Simulation summary

DFT (r2SCAN) gives Al6As5Sb [P3m1, trigonal] ((0001)-plane biaxial strain: +1.5%) an energy relative to the unstrained cell of 5.240 meV/atom and a mean in-plane stress, positive in tension of 2.297 GPa.